## NbPt12Sn3 [P4/mmm]
r2SCAN results
mean Bader charge (Nb): 1.77 e
mean Bader charge (Pt): -0.45 e
mean Bader charge (Sn): 1.20 e